First-principles data

potassium copper oxide K₂CuO₂ (Immm, #71)
functional: r2SCAN+U
ρ_calc: 3.79 g/cm^3
E_compound − E_competing phases: 45 meV per atom